Simulation summary

When a neutral Ag-site vacancy in AgTa2Sb3 [P-4m2, no. 115] (24-atom cell) is calculated with PBEsol, the mean outward shift of the defect site's first shell of neighbours is -0.067 Å and the largest shift of a host atom is 0.125 Å.